Calculated properties

a-InGaZnO4 at a low density of 5.24 g/cm³, In atom (bonded to 5 O; 2.57 Å from the defect) at interstitial H (charge +1; as a hydroxyl; nearest metals Zn at 2.4 Å, In at 2.6 Å, Zn at 2.6 Å, Zn at 2.8 Å and In at 2.9 Å) | LAK on r2SCAN geometries (remark: such values missed their lab check, which had only other elements; a learned potential made the glass) | quadrupole coupling C_Q of ¹¹⁵In: 243 MHz